Calculated properties

tetragonal TaIrRhZn [No. 119]
functional: r2SCAN+rVV10
ΔHf: -0.65 eV atom⁻¹

orthorhombic CsTlTaSI5 [No. 44]
functional: PBEsol
maximum zone-centre vibrational frequency of the computational cell: 472.6 1/cm

orthorhombic LiMgInO3 [No. 44]
functional: r2SCAN
me*: 0.33 m0

orthorhombic MgCd2Te3 [No. 36]
functional: optB86b-vdW
cell volume per atom: 34.7 A^3/atom

tetragonal VAu [No. 129]
functional: TM
remark: doubtful
average electron speed at the Fermi level: 2.937 10⁵ m/s

tetragonal RhPt3 [No. 139]
functional: PBEsol
cell volume per atom: 14.6 A^3/atom

monoclinic K2RbSc3Te6 [No. 8]
functional: r2SCAN
low-frequency dielectric constant: 14.1

tetragonal TaMoRu4Rh2 [No. 123]
functional: BEEF-vdW
cell volume per atom: 14.7 A^3/atom